Calculated properties

Crystal	Symmetry	Case	Method	Remark	Result
HfMoS3Te	P3m1	-	revTPSS	doubtful: it includes the strain energy of another functional's geometry	formation energy -0.96 eV/atom
Au5Pd	P4/mmm	-	MACE-MPA-0 (machine-learned potential)	without LO-TO splitting	highest zone-center phonon 161 cm-1
SrAgO2	C2/m	-	PBEsol	doubtful	static dielectric constant 19.1
CoTlSi	P2_1/m	-	optB86b-vdW	doubtful: it relaxed to a cell whose proportions differ from the given one's by over 8%	density of states within about 0.2 eV of the Fermi level 0.516 states/eV per atom
PdPt2Sn4	Cm	-	AM05	doubtful: it includes the strain energy of another functional's geometry	formation energy -0.45 eV/atom
KRbTl2O2	Cm	-	r²SCAN	-	formation energy -1.09 eV/atom
Co2FeAl	P4/mmm	-	HSE06	-	bulk modulus 146 GPa
Ta2PdRu5Si4	I4/mmm	-	PBEsol	-	volume 13.6 Å³/atom
TiV2MoO6	R3	(11-20)-plane biaxial strain: -2.4%	PBEsol	-	lowest optical phonon at the zone centre (negative if imaginary) 132.9 cm⁻¹
WMoIrCo	Pmmm	(001)-plane biaxial strain: +1.2%	HSE06	-	computed band gap 0.00 eV
MgCd2Zn5O8	P3m1	-	PBEsol	without LO-TO splitting	highest zone-center phonon 589 cm-1
MgBe3P2N6	P1	-	r²SCAN	-	volume 8.5 Å³/atom
MoSbBi	I4/mmm	(001)-plane biaxial strain: +0.5%	rVV10	-	volume 26.6 Å³/atom
LaIr5Al2	I4/mmm	-	PET-OMat-S (machine-learned potential)	-	shear modulus (Hill average) 94.71 GPa; Young's modulus (Hill average) 243.6 GPa; elastic constant C11 305.4 GPa; elastic constant C12 125.6 GPa; elastic constant C13 139.1 GPa; elastic constant C33 290.2 GPa
Pb3Hf2O7	I4/mmm	fixed Ba3Hf2O7 cell	SevenNet-0 (machine-learned potential)	-	lowest optical phonon at the zone centre (negative if imaginary) -114.8 cm⁻¹
La3YS6	P3m1	-1.5% biaxial strain in the (11-20) plane, other dimensions held	r²SCAN50	-	computed band gap 5.43 eV